Compound  Symmetry  Case  Theory  Remark  E_surf [J m⁻²]
(100)-oriented Lu₂Cu₂In surface  P4/mbm  10.9 Å film  WC  doubtful: it includes the strain energy of another functional's geometry  1.51
BaPd2Ge  P63/mmc  (11-20) surface, 8.8 Å film  hybrid DFT (HSE06)  doubtful: it includes the strain energy of another functional's geometry  0.85
(110)-oriented half-Heusler TiIrAs surface  -  8.3 Å film  r²SCAN+SOC  -  1.90
(100)-oriented BaLaBi surface  I4/mmm  4.9 Å film  MACE-MPA-0 (machine-learned potential)  -  0.48
BaCa  P4/nmm  (100) surface, 9.3 Å film  r²SCAN+SOC  doubtful: it includes the strain energy of another functional's geometry  0.41
(001)-oriented SnO₂ surface  Fd-3m  8.9 Å film  DFT (LDA)  doubtful: it includes the strain energy of another functional's geometry  1.08
HfTi4C2N3  C2/m  (001) surface, 4.8 Å film  hybrid DFT (HSE06)  doubtful: it includes the strain energy of another functional's geometry  2.69
V2CuGa  P21/m  (010) surface, 6.2 Å film  HISS  doubtful: it includes the strain energy of another functional's geometry  2.11
(001)-oriented Ca₂SiO₄ surface  C2/c  5.9 Å film  SevenNet-l3i5 (machine-learned potential)  -  0.63
(100)-oriented SrNiAgGe surface  P4/nmm  5.9 Å film  PET-OMat-S (machine-learned potential)  -  0.60
(110)-oriented Mg₄ZnSn₃ surface  P4/mmm  11.3 Å film  DFT (PBEsol)  -  0.64
(110)-oriented CaV₃O₈ surface  C2/m  14.0 Å film  r²SCAN+rVV10  -  1.18
(110)-oriented Ba₈ZnGa₂ surface  C2/m  11.0 Å film  PET-MAD-S 1.6 (machine-learned potential)  -  0.40
(001)-oriented Zr₂ZnC surface  Cmcm  4.5 Å film  BEEF-vdW  doubtful: it includes the strain energy of another functional's geometry  1.60
(100)-oriented LuFe₄Ge₂ surface  P4₂/mnm  10.5 Å film  hybrid DFT (HSE06)  doubtful: it includes the strain energy of another functional's geometry  1.80
(11-20)-oriented ZnInAsSe surface  R3m  8.3 Å film  DFT (r2SCAN)  -  0.45
(101)-oriented TaPt surface  P4/mmm  13.8 Å film  DFT (LDA)  doubtful: it includes the strain energy of another functional's geometry  2.58
(100)-oriented NiAsO₄ surface  I4₁md  9.3 Å film  r²SCAN+rVV10  -  0.99
(010)-oriented CeIrSb surface  Pnma  6.8 Å film  DFT (r2SCAN)  -  1.15
Cs2NaTiBr6  Fm-3m  (110) surface, 15.4 Å film  PET-OMat-S (machine-learned potential)  -  0.13
(010)-oriented Hf₂N₂O surface  P2₁/m  6.8 Å film  BEEF-vdW  doubtful: it includes the strain energy of another functional's geometry  1.54
(100)-oriented LaCo₂SiP surface  I4mm  5.9 Å film  DFT (PBEsol)  -  1.70
(110)-oriented TiIrCoAl surface  P4mm  8.5 Å film  hybrid DFT (HSE06)  doubtful: it includes the strain energy of another functional's geometry  1.78
(100)-oriented BaZrWN₄ surface  P2₁/m  10.9 Å film  PET-OMAD-S (machine-learned potential)  -  0.95